PBEsol predicts that indium germanate (In2Ge2O7) (C2/m) (P = 9 GPa) has a harmonic mean of the directional hole effective masses of 1.709 m_0, a VRH shear modulus G of 48.88 GPa, a Young's modulus E in the Hill approximation of 132.9 GPa, a ν (Hill average) of 0.360 and an isotropic aggregate VP of 6.094 km s⁻¹.
PBEsol gives cesium tellurate (Cs2TeO4) (I4/mmm) a harmonic mean of the directional hole effective masses of 1.615 m_0, a VRH shear modulus G of 30.13 GPa, a Young's modulus E in the Hill approximation of 72.88 GPa, a c11 of 150.5 GPa and a c12 of 26.14 GPa.
r2SCAN gives Cd3Zn4SSe6 (Cm) (+0.75% [010] uniaxial strain) a harmonic mean of the directional hole effective masses of 0.299 m_0, a strain-induced change in total energy of 0.229 meV atom⁻¹ and a uniaxial stress (+ tensile, − compressive) of 0.479 GPa.
OFR2 predicts that SrLa2S2F4 (I4/mmm) has a harmonic mean of the directional hole effective masses of 0.669 m_0.
r2SCAN+D3(BJ) gives C4H12Ag2N4O8Pt (P21/c) (P = 1 GPa) (remark: doubtful) a harmonic mean of the directional hole effective masses of 0.962 m_0.
r2SCAN+rVV10 gives C12H12N2Te2 (P-1) (P = 8 GPa) a harmonic mean of the directional hole effective masses of 0.722 m_0.
MN15-L predicts that Cs3TaS4 (I-42m) has a harmonic mean of the directional hole effective masses of 2.506 m_0.
r2SCAN predicts that Cd5BeS3Te3 (Cm) ((001) in-plane biaxial strain of -3.6%, no out-of-plane cell relaxation) has a harmonic mean of the directional hole effective masses of 0.363 m_0, a strain-induced change in total energy of 29.60 meV atom⁻¹ and a half-trace of the in-plane stress tensor (compression negative) of -4.881 GPa.